PBEsol on HSE06 geometries run on zinc-blende GaP (F-43m), Te on P's site next to a vacancy of Ga, charge +1, spin 3/2, about C3v symmetry, nucleus: Ga with 3 P at 2.34 to 2.35 Å and 1 Te at 2.68 Å, 4.58 Å from the atom with the most spin, mean of 3 alike (remark: the ground state is unsure; not a gapped ground state in this method) finished: net unpaired spin inside the atomic Voronoi polyhedron = 0.030 electrons
r2SCAN on HSE06 geometries run on HfZrO4 (HZO) (Pc), Sc_{Hf}-Ta_{Hf} pair, polar orthorhombic phase, Hf and Zr in alternate (001) planes, charge -1, spin 1/2, about C1 symmetry, nucleus: Ta with 7 O at 2.04 to 2.28 Å, part of the defect and with the most spin finished: net unpaired spin inside the atomic Voronoi polyhedron = 0.642 electrons
r2SCAN on HSE06 geometries run on monoclinic HfO2 (P21/c), Zr on Hf's site next to Zr on Hf's site, charge -1, spin 1/2, about C1 symmetry, nucleus: Hf with 7 O at 2.03 to 2.25 Å, 3.35 Å from the atom with the most spin finished: net unpaired spin inside the atomic Voronoi polyhedron = 0.034 electrons
HSE run on α-alumina (R-3c), point defect Na_{Al}, charge -1, spin 1/2, about C1 symmetry, nucleus: Al with 6 O at 1.78 to 2.03 Å, 1.96 Å from the atom with the most spin finished: net unpaired spin inside the atomic Voronoi polyhedron = -0.007 electrons, local s-channel spin population (PAW-sphere projection) = -0.002 electrons, atomic p spin population ρ_p (PAW sphere) = -0.003 electrons, N_d↑ − N_d↓ in the atom's PAW sphere = -0.002 electrons
DD-PBE0 on HSE06 geometries run on zinc-blende GaAs (F-43m), S on As's site next to a vacancy of Ga, charge -1, spin 1/2, about Cs symmetry, nucleus: As with 4 Ga at 2.45 to 2.47 Å, 4.17 Å from the atom with the most spin, mean of 2 alike finished: net unpaired spin inside the atomic Voronoi polyhedron = 0.022 electrons
PBEsol on HSE06 geometries run on rutile tin dioxide (P4_2/mnm), point defect Zn_{Sn}, charge +1, spin 3/2, about Cs symmetry, nucleus: Sn with 6 O at 2.03 to 2.07 Å, 4.71 Å from the atom with the most spin, mean of 2 alike (remark: a lower, rearranged state exists; not a gapped ground state in this method) finished: net unpaired spin inside the atomic Voronoi polyhedron = -0.001 electrons
r2SCAN on HSE06 geometries run on cubic C (carbon) (Fd-3m), Al_{C}-B_{C} pair, charge +1, spin 1/2, about Cs symmetry, nucleus: C with 4 C at 1.50 to 1.55 Å, 1.5 Å from the atom with the most spin (remark: probably depends on the cell's size) finished: net unpaired spin inside the atomic Voronoi polyhedron = 0.009 electrons
DD-PBE0 on HSE06 geometries run on C-type yttrium oxide, Al_{Y}-Hf_{Y} pair, charge 0, spin 1/2, on the Y site with 6 O at a mean 2.28 Å and the Y site with 6 O at a mean 2.28 Å, about C1 symmetry, nucleus: Hf with 6 O at 2.00 to 2.20 Å, part of the defect, 5.19 Å from the atom with the most spin finished: net unpaired spin inside the atomic Voronoi polyhedron = 0.003 electrons
HSE run on zinc blende silicon carbide, B_{Si}-V_{Si} pair, 3C polytype, charge -1, spin 1, about Cs symmetry, nucleus: B with 4 C at 1.66 to 1.79 Å, part of the defect, 4.96 Å from the atom with the most spin (remark: the ground state is unsure; may be spin-contaminated) finished: net unpaired spin inside the atomic Voronoi polyhedron = 0.006 electrons, local s-channel spin population (PAW-sphere projection) = 0.003 electrons, atomic p spin population ρ_p (PAW sphere) = 0.011 electrons
HSE run on alpha-quartz silica, point defect Ag_{Si}, charge +1, spin 1, about C1 symmetry, nucleus: Si with 4 O at 1.59 to 1.70 Å, 1.7 Å from the atom with the most spin, mean of 2 alike (remark: a lower, rearranged state exists; may be spin-contaminated) finished: net unpaired spin inside the atomic Voronoi polyhedron = -0.008 electrons, local s-channel spin population (PAW-sphere projection) = -0.004 electrons, atomic p spin population ρ_p (PAW sphere) = -0.009 electrons
PBEsol on HSE06 geometries run on c-silicon, Au_{Si}-Ge_{Si} pair, charge +1, spin 1, about Cs symmetry, nucleus: Au with 3 Si at 2.43 Å and 1 Ge at 2.57 Å, part of the defect and with the most spin (remark: the ground state is unsure) finished: net unpaired spin inside the atomic Voronoi polyhedron = 0.287 electrons
PBEsol on HSE06 geometries run on β-silicon nitride, Hf_{Si}-O_{N} pair, charge 0, spin 1/2, on the N site with 3 Si at a mean 1.73 Å, about Cs symmetry, nucleus: Hf with 4 N at 1.99 to 2.61 Å and 1 O at 2.08 Å, part of the defect and with the most spin (remark: this charge is never the stable one) finished: net unpaired spin inside the atomic Voronoi polyhedron = 0.407 electrons
DD-PBE0 on HSE06 geometries run on zircon-type hafnium silicate, B_{Si}-N_{O} pair, charge +3, spin 1/2, about C1 symmetry, nucleus: Hf with 8 O at 2.06 to 2.59 Å, 3.37 Å from the atom with the most spin finished: net unpaired spin inside the atomic Voronoi polyhedron = 0.012 electrons
DD-PBE0 on HSE06 geometries run on monoclinic ZrO2 (P21/c), Ca on Zr's site next to a vacancy of O, charge -1, spin 1/2, on the O site with 3 Zr at a mean 2.09 Å, about C1 symmetry, nucleus: Zr with 6 O at 2.05 to 2.27 Å, 3.48 Å from the atom with the most spin finished: net unpaired spin inside the atomic Voronoi polyhedron = 0.244 electrons
r2SCAN on HSE06 geometries run on zircon (ZrSiO4), La_{Zr}-H_{i} pair, charge -1, spin 1/2, about C1 symmetry, nucleus: O with 1 H at 0.99 Å, 1 Si at 1.68 Å, 1 Zr at 2.36 Å and 1 La at 2.57 Å, 2.36 Å from the atom with the most spin (remark: this charge is never the stable one) finished: net unpaired spin inside the atomic Voronoi polyhedron = 0.025 electrons
PBEsol on HSE06 geometries run on diamond-cubic germanium (Fd-3m), point defect Co_{Ge}, at the measured lattice, charge -1, spin 1, about C3v symmetry, nucleus: Ge with 4 Ge at 2.44 to 2.46 Å, 3.99 Å from the atom with the most spin, mean of 3 alike (remark: a mean over unlike nuclei or directions; sensitive to the k-mesh) finished: net unpaired spin inside the atomic Voronoi polyhedron = 0.001 electrons